Computed values

Formula	System	Method	Remark	Calculated VBM–CBM gap (counting any defect levels) [eV]
nonpolar Pbcn phase of Hf$_{0.5}$Zr$_{0.5}$O$_{2}$ with 6.25% cation-site Ta and 3.12% anion-site N substitution	zero stress, one Hf$_{15}$Zr$_{15}$Ta$_{2}$O$_{62}$N$_{2}$ special quasirandom structure (SQS)	HSE06 on r2SCAN+rVV10 geometries	not checked against measurements	5.2
monoclinic (P21/c) Hf0.5Zr0.5O2 with Nb on 6.25% of the cation sites and N on 3.12% of the anion sites	stress-free, one quasi-random Hf15Zr15Nb2O62N2 cell	DFT-LDA	not checked against measurements	3.1